## CoFeTa4 in I422, tetragonal, applied [110]–[001] shear of +3%
PBEsol results
remark: without LO-TO splitting
highest-frequency Γ mode without LO–TO splitting: 314 1/cm

## Ca2PdSn3 in Cm, monoclinic
HSE06 results
remark: doubtful: it includes the strain energy of another functional's geometry
E_form: -0.66 eV/atom

## ScY2AlN4 in P2/m
LDA results
V/N: 11.8 Å3/atom

## 1T-Se2Ta, ε_[1-100] = -1%, uniaxial
HSE06+D3(BJ) results
D(E) averaged from about 0.2 eV below to about 0.2 eV above EF: 0.368 states/eV per atom
mean carrier speed at the Fermi energy: 7.227 10⁵ m/s
ΔE vs. the undeformed cell: 1.077 meV per atom
σ_uniaxial (tensile > 0): -1.677 GPa

## FH4K5 in R-3m, rhombohedral
r²SCAN+D3(BJ) results
static k value: 6.4

## ordered Ba2Si0.5Ge0.5O2Se2 in Pm, monoclinic
r²SCAN results
remark: doubtful
orientationally averaged effective hole mass (harmonic average): 0.921 m_0

## Br4Rb2Se in I4/mmm, tetragonal
PBEsol results
remark: without LO-TO splitting
highest-frequency Γ mode without LO–TO splitting: 180 1/cm

## HfNiBi in F-43m, +3% biaxial strain in the (110) plane
r²SCAN results
remark: without LO-TO splitting
highest-frequency Γ mode without LO–TO splitting: 189 1/cm